DFT results

Q: What does rev-vdW-DF2 give for CF3C(O)2CHC(CF3)O* on Rh(111) (remark: this method missed its lab check)?
A: The formation energy (against H2O(g), CH4(g), HF(g) and H2(g)) is 9.32 eV.

Task: estimate the scalar-relativistic LDA result for an isolated pair of neutral Y and Au atoms (lowest electronic state found, head-on collision, by centre-of-mass energy) (remark: not checked against measurements).
Answer: distance of closest approach (at 1 eV) 1.887 Å, distance of closest approach (at 3 eV) 1.818 Å, distance of closest approach (at 10 eV) 1.661 Å, distance of closest approach (at 30 eV) 1.453 Å, distance of closest approach (at 100 eV) 1.193 Å and distance of closest approach (at 300 eV) 0.960 Å

Q: What does r²SCAN+rVV10 give for MoOCl4 adsorbed on a full inhibitor layer of butanethiol (bound by BuSH → C4H9S* + ½ H2; 5.6 per nm²) on bare TiN(100) (1.78 nm² cell) (remark: not checked against measurements; its electronic state is in doubt; the adsorbed precursor is ionized, so this holds only at about one per cell; the reference layer relaxed to a lower form)?
A: The molecular adsorption energy (negative if bound) is -1.19 eV.

Q: What does r²SCAN with HSE06 band edges give for substitutional phosphorus on the titanium site (PTi) in tetragonal BaTiO3 (space group P4mm, No. 99) (remark: the perfect host is probably unstable at 0 K; this method missed its lab check)?
A: The highest stable charge is 1 e and the lowest stable charge is 0.00 e.

Task: estimate the r²SCAN+rVV10 result for a single Ti atom adsorbed on a suspended 2H-MoS2 monolayer (remark: such values missed their lab check).
Answer: transition level above valence band (+2/+1) 0.09 eV, transition level below conduction band (+2/+1) 1.68 eV, transition level relative to the vacuum level (+2/+1) -6.07 eV, transition level above valence band (+1/0) 0.57 eV, transition level below conduction band (+1/0) 1.19 eV and transition level relative to the vacuum level (+1/0) -5.59 eV

Q: What does r²SCAN ΔSCF on r²SCAN+rVV10 geometries give for a surface Al atom (bonded to 6 Ni and 4 Al, and to Cl of the adsorbate; 0.1 Å above the adsorbate-free surface's top heavy atom) beside intact adsorbed MoOCl4 on clean NiAl(110) (adsorbed at a surface density of 1.08 × 10¹⁴ per cm²) (remark: its lab check passed, but had no case like this; may be in another magnetic state; at best metastable, as a reacted form is lower)?
A: The core-level Al 2p3/2 binding-energy shift (relative to the substrate's own line) is 0.39 eV, the initial-state part of the Al 2p3/2 shift (relative to the substrate's own line) is 0.48 eV and the final-state (screening) part of the Al 2p3/2 shift (relative to the substrate's own line) is -0.09 eV.

Task: estimate the rev-vdW-DF2//r²SCAN+rVV10 result for C2H4 adsorbed on Si(100)-(2×1) with one NH2 and one H per dimer, all NH2 on the same side of the row (coverage 0.85 per nm², reacted: 2 of its C on 1 Si, inserted into a surface bond, and in the surface 1 Si-Si bond opened) (remark: not checked against measurements; other products may be lower).
Answer: reactive adsorption energy from the gas (negative if exothermic) -1.17 eV

Task: estimate the B2GP-PLYP-D3(BJ)//ωB97X-D3(BJ) result for cleavage of the WH2–F bond in gas-phase WH2F (remark: not checked against measurements).
Answer: bond dissociation energy at 0 K 5.85 eV

Task: estimate the r2SCAN result for GaAs (space group F-43m) doped with Te to 1.4×10²¹ cm⁻³ (6.25% substitution of As) (periodic neutral impurities, r2SCAN lattice of the undoped host, spin-orbit coupling neglected) (remark: the same calculation in HSE06 missed its lab check; the sampled k-points may miss some valleys).
Answer: Fermi level above the valence band edge 1.810 eV, rise of the absorption edge 0.968 eV, optical effective mass of the electrons 0.236 m_e and unscreened plasma energy 2.83 eV

Q: What does harmonic transition-state theory on rev-vdW-DF2 give for the reaction (Cp)* → cyclo[CCHCHCHCH]* + H* on Si-terminated C54-TiSi2(111) (remark: this method missed its lab check on barriers; the surface itself rearranges)?
A: The log10 of the forward rate constant in s⁻¹ (200 °C) is 4.0, the log10 of the forward rate constant in s⁻¹ (300 °C) is 5.7, the log10 of the forward rate constant in s⁻¹ (400 °C) is 6.9 and the log10 of the backward rate constant in s⁻¹ (300 °C, per site at unit coverages) is 6.0.

Task: estimate the harmonic transition-state theory on optB88-vdW//rev-vdW-DF2 result for the surface reaction cyclo[C(CH3)CH2CH2CH2CH2](ads) → cyclo[C(CH3)CH2CH2CH2CH](ads) + H(ads) on Ru(0001) (remark: the same calculation in rev-vdW-DF2 missed its lab check on barriers).
Answer: log10 of the forward rate constant in s⁻¹ (200 °C) 10.0, log10 of the forward rate constant in s⁻¹ (300 °C) 10.7, log10 of the forward rate constant in s⁻¹ (400 °C) 11.1 and log10 of the backward rate constant in s⁻¹ (300 °C, per site at unit coverages) 4.6

Task: estimate the r2SCAN result for an O atom (bonded to 3 In; 3.46 Å from the defect) at an O vacancy (charge +2; the missing O was bonded to 3 In; nearest metals In at 2.3 Å, In at 2.4 Å, In at 2.5 Å, In at 2.8 Å and Ga at 3.7 Å) in amorphous In-Ga oxide (In:Ga = 3:1) (remark: such values missed their lab check; a learned potential made the glass).
Answer: quadrupole coupling C_Q of ¹⁷O 4.79 MHz and field-gradient asymmetry η 0.28